1. bare m-WO<sub>3</sub>(001) surface, ordered monolayer of the thiol C7H8S (R-SH → RS* + H*, R = benzyl, H* on a surface anion), 3.69 molecules per nm², 2 per cell: optB88-vdW on rev-vdW-DF2 geometries (remark: this kind of calculation missed its lab check; such changes were mostly too negative; protons moved, so the layer isn't quite the equation's product) change in work function on coating (the step in the vacuum level, with no band bending) -2.02 eV
2. bare Al(111) substrate, ordered monolayer of the thiol C8H18S (R-SH → RS* + ½ H2, R = octyl), 4.15 molecules per nm², 2 per cell: optB88-vdW on rev-vdW-DF2 geometries (remark: this kind of calculation missed its lab check; such changes were mostly too negative; noisy by about 0.05 eV; a thicker slab binds a little more weakly) change in work function on coating -0.84 eV
3. bare Pt(111) substrate, ordered monolayer of the carboxylic acid C13H26O2 (R-COOH → RCOO* + ½ H2, R = dodecyl), 3.75 molecules per nm², 1 per cell: rev-vdW-DF2 (remark: this kind of calculation missed its lab check; such changes were mostly too negative) change in work function on coating -1.85 eV
4. bare rutile TiO2(110), ordered monolayer of the carboxylic acid C7H6O2 (R-COOH → RCOO* + H*, R = phenyl, H* on a surface anion), 2.61 molecules per nm², 1 per cell: BEEF-vdW on rev-vdW-DF2 geometries (remark: this kind of calculation missed its lab check; sensitive to the slab's thickness; such changes were mostly too negative) change in work function on coating (the step in the vacuum level, with no band bending) -1.73 eV
5. bare RuAl(110), ordered monolayer of the phosphonic acid C6H6F9O3P (R-PO(OH)2 → RPO3H* + ½ H2, R = 1H,1H,2H,2H-perfluorohexyl), 3.19 molecules per nm², 2 per cell: r2SCAN+rVV10 on rev-vdW-DF2 geometries (remark: this kind of calculation missed its lab check; r2SCAN+rVV10's magnetism here may be an artefact; such changes were mostly too negative) change in work function on coating -0.21 eV
6. bare wurtzite ZnO(10-10), ordered monolayer of the phosphonic acid C12H11O3P (R-PO(OH)2 → RPO3H* + H*, R = biphenyl-4-yl, H* on a surface anion), 2.39 molecules per nm², 2 per cell: r2SCAN+rVV10 on rev-vdW-DF2 geometries (remark: this kind of calculation missed its lab check; such changes were mostly too negative; protons moved, so the layer isn't quite the equation's product) change in work function on coating (the step in the vacuum level, with no band bending) -0.01 eV
7. bare Au(111), ordered monolayer of the amine C10H6F17N (R-NH2 → RNH2*, R = 1H,1H,2H,2H-perfluorodecyl), 2.29 molecules per nm², 1 per cell: rev-vdW-DF2 (remark: this kind of calculation missed its lab check; such changes were mostly too negative; without the herringbone reconstruction) change in work function on coating -0.97 eV
8. bare Ir(111) substrate, ordered monolayer of the thiol C6H6S (R-SH → RS* + ½ H2, R = phenyl), 4.49 molecules per nm², 2 per cell: optB88-vdW on rev-vdW-DF2 geometries (remark: this kind of calculation missed its lab check; such changes were mostly too negative; noisy by about 0.05 eV) change in work function on coating -2.02 eV
9. bare Ru(0001) substrate, ordered monolayer of the phosphonic acid C10H6F17O3P (R-PO(OH)2 → RPO3H* + ½ H2, R = 1H,1H,2H,2H-perfluorodecyl), 2.65 molecules per nm², 1 per cell: optB88-vdW on rev-vdW-DF2 geometries (remark: this kind of calculation missed its lab check; such changes were mostly too negative; noisy by about 0.05 eV) change in work function on coating -1.36 eV
10. clean NiAl(110) surface, ordered monolayer of the carboxylic acid C13H10O2 (R-COOH → RCOO* + ½ H2, R = biphenyl-4-yl), 3.46 molecules per nm², 2 per cell: BEEF-vdW on rev-vdW-DF2 geometries (remark: this kind of calculation missed its lab check; such changes were mostly too negative) change in work function on coating -1.69 eV
11. bare Ta(110) substrate, ordered monolayer of the sulfonic acid C8H18O3S (R-SO3H → RSO3* + ½ H2, R = octyl), 5.21 molecules per nm², 2 per cell: BEEF-vdW on rev-vdW-DF2 geometries (remark: this kind of calculation missed its lab check; such changes were mostly too negative) change in work function on coating -2.59 eV
12. bare Pd(111) substrate, ordered monolayer of the phosphonic acid C4H11O3P (R-PO(OH)2 → RPO3H* + ½ H2, R = butyl), 3.81 molecules per nm², 1 per cell: BEEF-vdW on rev-vdW-DF2 geometries (remark: this kind of calculation missed its lab check; r2SCAN+rVV10's magnetism here may be an artefact; such changes were mostly too negative) change in work function on coating -0.99 eV
13. bare m-HfO<sub>2</sub>(-111) surface, ordered monolayer of the carboxylic acid C8H8O2 (R-COOH → RCOO* + H*, R = benzyl, H* on a surface anion), 2.29 molecules per nm², 1 per cell: r2SCAN+rVV10 on rev-vdW-DF2 geometries (remark: this kind of calculation missed its lab check; such changes were mostly too negative) change in work function on coating (the step in the vacuum level, with no band bending) -1.31 eV
14. bare Cu(100) substrate, ordered monolayer of the thiol C11H22S (R-SH → RS* + ½ H2, R = undec-10-enyl), 3.94 molecules per nm², 1 per cell: optB88-vdW on rev-vdW-DF2 geometries (remark: this kind of calculation missed its lab check; without the metal adatoms that real thiolates bind; such changes were mostly too negative; noisy by about 0.05 eV) change in work function on coating -1.13 eV
15. clean ZrN(100) surface, ordered monolayer of the phosphonic acid C12H27O3P (R-PO(OH)2 → RPO3H* + ½ H2, R = dodecyl), 3.82 molecules per nm², 2 per cell: r2SCAN+rVV10 on rev-vdW-DF2 geometries (remark: this kind of calculation missed its lab check; such changes were mostly too negative) change in work function on coating 0.37 eV
16. bare Rh(111) substrate, ordered monolayer of the phosphonic acid C8H19O3P (R-PO(OH)2 → RPO3H* + ½ H2, R = octyl), 4.02 molecules per nm², 1 per cell: r2SCAN+rVV10 on rev-vdW-DF2 geometries (remark: this kind of calculation missed its lab check; such changes were mostly too negative) change in work function on coating -1.54 eV
17. clean TiN(100) surface, ordered monolayer of the carboxylic acid C12H25NO2 (R-COOH → RCOO* + ½ H2, R = 11-aminoundecyl), 3.2 molecules per nm², 2 per cell: r2SCAN+rVV10 on rev-vdW-DF2 geometries (remark: this kind of calculation missed its lab check; such changes were mostly too negative) change in work function on coating 0.41 eV
18. bare W(110), ordered monolayer of the phosphonic acid C18H39O3P (R-PO(OH)2 → RPO3H* + ½ H2, R = octadecyl), 4.04 molecules per nm², 2 per cell: optB88-vdW on rev-vdW-DF2 geometries (remark: this kind of calculation missed its lab check; such changes were mostly too negative; noisy by about 0.05 eV) change in work function on coating -2.63 eV
19. bare Ni(111) substrate, ordered monolayer of the thiol C12H26S (R-SH → RS* + ½ H2, R = dodecyl), 5.5 molecules per nm², 2 per cell: r2SCAN+rVV10 on rev-vdW-DF2 geometries (remark: this kind of calculation missed its lab check; such changes were mostly too negative; not fully relaxed) change in work function on coating -1.58 eV
20. bare Ti(0001) substrate, ordered monolayer of the thiol C6H6S (R-SH → RS* + ½ H2, R = phenyl), 3.37 molecules per nm², 1 per cell: r2SCAN+rVV10 on rev-vdW-DF2 geometries (remark: this kind of calculation missed its lab check; r2SCAN+rVV10's magnetism here may be an artefact; such changes were mostly too negative; a ring has leant over, and binds through its carbons; without spin, though the layer may be magnetic) change in work function on coating -1.27 eV
21. bare Ag(111), ordered monolayer of the sulfonic acid C18H38O3S (R-SO3H → RSO3* + ½ H2, R = octadecyl), 4.63 molecules per nm², 1 per cell: r2SCAN+rVV10 on rev-vdW-DF2 geometries (remark: this kind of calculation missed its lab check; such changes were mostly too negative) change in work function on coating -1.03 eV
22. bare Co(0001) substrate, ordered monolayer of the thiol C11H25NS (R-SH → RS* + ½ H2, R = 11-aminoundecyl), 3.81 molecules per nm², 1 per cell: r2SCAN+rVV10 on rev-vdW-DF2 geometries (remark: this kind of calculation missed its lab check; such changes were mostly too negative) change in work function on coating -2.15 eV
23. clean RuO<sub>2</sub>(110) surface, ordered monolayer of the thiol C18H38S (R-SH → RS* + H*, R = octadecyl, H* on a surface anion), 5.1 molecules per nm², 2 per cell: rev-vdW-DF2 (remark: this kind of calculation missed its lab check; r2SCAN+rVV10's magnetism here may be an artefact; such changes were mostly too negative; without spin, though the layer may be magnetic) change in work function on coating -2.07 eV
24. bare MgO(100), ordered monolayer of the alcohol C10H5F17O (R-OH → RO* + H*, R = 1H,1H,2H,2H-perfluorodecyl, H* on a surface anion), 2.84 molecules per nm², 1 per cell: rev-vdW-DF2 (remark: this kind of calculation missed its lab check; such changes were mostly too negative; protons moved, so the layer isn't quite the equation's product) change in work function on coating (the step in the vacuum level, with no band bending) 0.10 eV